DFT results

Ca5Au4Tl [P4/mmm] was studied in SevenNet-0 (machine-learned potential), where its isotropic shear modulus μ (Hill approximation) equals 14.48 GPa, its Hill-averaged Young's modulus equals 39.19 GPa, its C11 equals 65.16 GPa, its C12 equals 36.29 GPa, its C13 equals 35.88 GPa and its C33 equals 55.81 GPa.
Within PET-OMat-S (machine-learned potential), WVSiGe3 [C2] is found to have an isotropic shear modulus μ (Hill approximation) of 95.23 GPa, a Hill-averaged Young's modulus of 237.3 GPa, a Poisson's ratio from the Hill-averaged bulk and shear moduli of 0.246, a polycrystalline longitudinal sound velocity of 5.597 km s⁻¹, a transverse wave speed c_T in a polycrystalline solid of 3.249 km s⁻¹ and a Debye temperature derived from elastic moduli of 437.7 K.
BaNa2GeSSe3 [Cmc2_1] was studied in PET-OMAD-S (machine-learned potential), where its isotropic shear modulus μ (Hill approximation) equals 14.53 GPa, its Hill-averaged Young's modulus equals 35.70 GPa, its max. Γ phonon freq. (computed cell) equals 361.2 cm^-1, its energy relative to the ordered Cm structure equals -2.232 meV/atom, its Poisson's ratio from the Hill-averaged bulk and shear moduli equals 0.229 and its polycrystalline longitudinal sound velocity equals 3.126 km s⁻¹.
MgCu2SnTe4 [Amm2] was studied in SevenNet-l3i5 (machine-learned potential), where its isotropic shear modulus μ (Hill approximation) equals 12.43 GPa, its Hill-averaged Young's modulus equals 33.79 GPa, its Poisson's ratio from the Hill-averaged bulk and shear moduli equals 0.359, its polycrystalline longitudinal sound velocity equals 3.299 km s⁻¹, its transverse wave speed c_T in a polycrystalline solid equals 1.545 km s⁻¹ and its Debye temperature derived from elastic moduli equals 164.6 K.
Ba2InO3Br [P4/nmm] was studied in MACE-MPA-0 (machine-learned potential), where its isotropic shear modulus μ (Hill approximation) equals 25.70 GPa, its Hill-averaged Young's modulus equals 64.03 GPa, its C11 equals 93.82 GPa, its C12 equals 50.17 GPa, its C13 equals 26.40 GPa and its C33 equals 38.56 GPa.
Hg6S3Se2Te [R3m] was studied in MACE-MPA-0 (machine-learned potential), where its isotropic shear modulus μ (Hill approximation) equals 13.25 GPa, its Hill-averaged Young's modulus equals 35.90 GPa, its C11 equals 59.49 GPa, its C12 equals 33.69 GPa, its C13 equals 28.21 GPa and its C33 equals 70.82 GPa.
CdHgZn4Se6 [P3m1] was studied in PBEsol, where its isotropic shear modulus μ (Hill approximation) equals 21.48 GPa, its Hill-averaged Young's modulus equals 57.43 GPa, its C11 equals 85.78 GPa, its C12 equals 44.51 GPa and its C13 equals 39.00 GPa.
GdGa2Sb [P4/mmm] was studied in SevenNet-l3i5 (machine-learned potential), where its isotropic shear modulus μ (Hill approximation) equals 15.73 GPa, its Hill-averaged Young's modulus equals 43.26 GPa, its C11 equals 78.90 GPa, its C12 equals 54.30 GPa, its C13 equals 47.19 GPa and its C33 equals 67.49 GPa.
Within MACE-MPA-0 (machine-learned potential), Zn3FeS4 [I-42m] is found to have an isotropic shear modulus μ (Hill approximation) of 25.14 GPa, a Hill-averaged Young's modulus of 67.28 GPa, a C11 of 88.04 GPa, a C12 of 60.78 GPa, a C13 of 60.28 GPa and a C33 of 85.44 GPa.
Ba2AlTaO6 [Fm-3m] was studied in PBEsol, where its isotropic shear modulus μ (Hill approximation) equals 105.1 GPa, its Hill-averaged Young's modulus equals 262.9 GPa, its Poisson's ratio from the Hill-averaged bulk and shear moduli equals 0.251, its polycrystalline longitudinal sound velocity equals 6.419 km s⁻¹ and its transverse wave speed c_T in a polycrystalline solid equals 3.700 km s⁻¹.
Within MACE-MPA-0 (machine-learned potential), CrAuPd6 [P4/mmm] (remark: not the ground state) is found to have an isotropic shear modulus μ (Hill approximation) of 53.47 GPa, a Hill-averaged Young's modulus of 142.7 GPa, a C11 of 231.6 GPa, a C12 of 78.59 GPa, a C13 of 125.0 GPa and a C33 of 172.1 GPa.
Within r2SCAN, MgCoPt2B [P4/mmm] (on the lattice of MgCoNi2B) (remark: doubtful: the run may have ended in a false, metastable or unconverged electronic or spin state) is found to have an isotropic shear modulus μ (Hill approximation) of 136.1 GPa, a Hill-averaged Young's modulus of 362.4 GPa, a C13 of 210.8 GPa and a C33 of 359.3 GPa.
Cd4BeSTe4 [R3m] was studied in r2SCAN, where its isotropic shear modulus μ (Hill approximation) equals 16.33 GPa, its Hill-averaged Young's modulus equals 43.74 GPa, its C11 equals 67.49 GPa, its C12 equals 32.48 GPa and its C13 equals 31.14 GPa.
Within SevenNet-l3i5 (machine-learned potential), Ni3PdPt4Pb4 [Cm] is found to have an isotropic shear modulus μ (Hill approximation) of 29.14 GPa, a Hill-averaged Young's modulus of 81.07 GPa, a Poisson's ratio from the Hill-averaged bulk and shear moduli of 0.391, a polycrystalline longitudinal sound velocity of 3.378 km s⁻¹, a transverse wave speed c_T in a polycrystalline solid of 1.430 km s⁻¹ and a Debye temperature derived from elastic moduli of 182.4 K.
Within PET-MAD-S 1.6 (machine-learned potential), RbMgCuTe2 [I-4m2] is found to have an isotropic shear modulus μ (Hill approximation) of 12.97 GPa, a Hill-averaged Young's modulus of 33.12 GPa, a C11 of 57.25 GPa, a C12 of 8.73 GPa, a C13 of 12.99 GPa and a C33 of 40.62 GPa.
NbPt6Ga [P4/mmm] was studied in PET-OMat-S (machine-learned potential), where its isotropic shear modulus μ (Hill approximation) equals 78.05 GPa, its Hill-averaged Young's modulus equals 209.2 GPa, its C11 equals 305.0 GPa, its C12 equals 172.2 GPa, its C13 equals 178.0 GPa and its C33 equals 293.5 GPa.
Pd3Au4 [Immm] was studied in EAM (force field), where its isotropic shear modulus μ (Hill approximation) equals 35.85 GPa, its Hill-averaged Young's modulus equals 100.7 GPa, its Poisson's ratio from the Hill-averaged bulk and shear moduli equals 0.404, its polycrystalline longitudinal sound velocity equals 3.688 km s⁻¹, its transverse wave speed c_T in a polycrystalline solid equals 1.478 km s⁻¹ and its Debye temperature derived from elastic moduli equals 197.8 K.
Within r2SCAN, MgHg3STe3 [Amm2] is found to have an isotropic shear modulus μ (Hill approximation) of 12.72 GPa, a Hill-averaged Young's modulus of 34.66 GPa, a Poisson's ratio from the Hill-averaged bulk and shear moduli of 0.363, a polycrystalline longitudinal sound velocity of 2.985 km s⁻¹, a transverse wave speed c_T in a polycrystalline solid of 1.386 km s⁻¹ and a Debye temperature derived from elastic moduli of 145.4 K.
Y2PdZn [P4/mmm] was studied in SevenNet-l3i5 (machine-learned potential), where its isotropic shear modulus μ (Hill approximation) equals 19.84 GPa, its Hill-averaged Young's modulus equals 54.70 GPa, its C11 equals 106.1 GPa, its C12 equals 62.86 GPa, its C13 equals 60.38 GPa and its C33 equals 95.85 GPa.
InSbSe2 [R-3m] was studied in LDA, where its isotropic shear modulus μ (Hill approximation) equals 23.88 GPa, its Hill-averaged Young's modulus equals 61.30 GPa, its C11 equals 85.46 GPa, its C12 equals 28.16 GPa, its C13 equals 38.16 GPa and its C33 equals 52.72 GPa.
Within MACE-MPA-0 (machine-learned potential), HgZnSn2Sb4 [Aem2] is found to have an isotropic shear modulus μ (Hill approximation) of 11.79 GPa, a Hill-averaged Young's modulus of 32.19 GPa, a max. Γ phonon freq. (computed cell) of 176.3 cm^-1, an energy relative to the ordered I-4 structure of 14.43 meV/atom, a Poisson's ratio from the Hill-averaged bulk and shear moduli of 0.366 and a polycrystalline longitudinal sound velocity of 3.040 km s⁻¹.
Rb2Ge2PAs [P3m1] was studied in PBEsol, where its isotropic shear modulus μ (Hill approximation) equals 22.81 GPa, its Hill-averaged Young's modulus equals 56.37 GPa, its C11 equals 69.13 GPa, its C12 equals 22.56 GPa and its C13 equals 18.72 GPa.
MgLa2SiS6 [R-3] was studied in SevenNet-0 (machine-learned potential), where its isotropic shear modulus μ (Hill approximation) equals 12.17 GPa, its Hill-averaged Young's modulus equals 34.23 GPa, its C11 equals 105.8 GPa, its C12 equals 63.83 GPa, its C13 equals 35.38 GPa and its C33 equals 81.57 GPa.
Within SevenNet-0 (machine-learned potential), Ba2CuO2F [R-3m] is found to have an isotropic shear modulus μ (Hill approximation) of 9.23 GPa, a Hill-averaged Young's modulus of 25.90 GPa, a C11 of 70.89 GPa, a C12 of 57.03 GPa, a C13 of 32.40 GPa and a C33 of 45.11 GPa.
Within SevenNet-l3i5 (machine-learned potential), CoNiAg2 [P-6m2] is found to have an isotropic shear modulus μ (Hill approximation) of 41.18 GPa, a Hill-averaged Young's modulus of 112.4 GPa, a C11 of 213.4 GPa, a C12 of 140.5 GPa, a C13 of 81.94 GPa and a C33 of 215.4 GPa.
Within SevenNet-0 (machine-learned potential), MgInAlSe4 [I-4] is found to have an isotropic shear modulus μ (Hill approximation) of 14.84 GPa, a Hill-averaged Young's modulus of 37.70 GPa, a C11 of 36.84 GPa, a C12 of 18.38 GPa, a C13 of 23.10 GPa and a C33 of 46.74 GPa.
Within PET-OMAD-S (machine-learned potential), Hf4Pt2In5 [P2/m] is found to have an isotropic shear modulus μ (Hill approximation) of 47.18 GPa, a Hill-averaged Young's modulus of 121.8 GPa, a Poisson's ratio from the Hill-averaged bulk and shear moduli of 0.291, a polycrystalline longitudinal sound velocity of 3.602 km s⁻¹, a transverse wave speed c_T in a polycrystalline solid of 1.954 km s⁻¹ and a Debye temperature derived from elastic moduli of 237.2 K.
HoFe3Cu2 [P6/mmm] was studied in MACE-MPA-0 (machine-learned potential), where its isotropic shear modulus μ (Hill approximation) equals 53.48 GPa, its Hill-averaged Young's modulus equals 137.4 GPa, its C11 equals 168.4 GPa, its C12 equals 74.36 GPa, its C13 equals 64.81 GPa and its C33 equals 217.0 GPa.
Within PET-OMat-S (machine-learned potential), TaCo3 [Pmmn] is found to have an isotropic shear modulus μ (Hill approximation) of 90.09 GPa, a Hill-averaged Young's modulus of 237.8 GPa, a Poisson's ratio from the Hill-averaged bulk and shear moduli of 0.320, a polycrystalline longitudinal sound velocity of 5.268 km s⁻¹, a transverse wave speed c_T in a polycrystalline solid of 2.712 km s⁻¹ and a Debye temperature derived from elastic moduli of 393.6 K.
MgIr2Pb2 [Pmmn] was studied in PET-MAD-S 1.6 (machine-learned potential), where its isotropic shear modulus μ (Hill approximation) equals 44.14 GPa, its Hill-averaged Young's modulus equals 116.3 GPa, its Poisson's ratio from the Hill-averaged bulk and shear moduli equals 0.318, its polycrystalline longitudinal sound velocity equals 3.509 km s⁻¹, its transverse wave speed c_T in a polycrystalline solid equals 1.813 km s⁻¹ and its Debye temperature derived from elastic moduli equals 221.3 K.
Ca3SO6 [R-3] was studied in PBEsol, where its isotropic shear modulus μ (Hill approximation) equals 53.95 GPa, its Hill-averaged Young's modulus equals 143.1 GPa, its C11 equals 233.4 GPa, its C12 equals 92.72 GPa and its C13 equals 85.01 GPa.
Within SevenNet-0 (machine-learned potential), La4SiSbSe2 [Imma] is found to have an isotropic shear modulus μ (Hill approximation) of 21.12 GPa, a Hill-averaged Young's modulus of 56.80 GPa, a Poisson's ratio from the Hill-averaged bulk and shear moduli of 0.344, a polycrystalline longitudinal sound velocity of 3.898 km s⁻¹, a transverse wave speed c_T in a polycrystalline solid of 1.899 km s⁻¹ and a Debye temperature derived from elastic moduli of 203.1 K.